Computed values

Formula & Case & Theory & Remark & ΔE/ΔH relative to the AbbA BccB stacking [meV per unit cell] & Distance from the top atomic plane of the lower layer to the bottom atomic plane of the upper layer [angstrom] & Potential step (top vacuum minus bottom vacuum) [mV] \\
\hline
parallel bilayer of GaS with its upper layer shifted 5/12 of the cell's long diagonal from AbbA AbbA stacking & under a vertical pressure of 2 GPa, sites lettered from the bottom, anions in capitals, AbbA BccB is at 1/3 & r2SCAN+rVV10 & not checked against measurements & 15.50 & 2.977 & -13.4 \\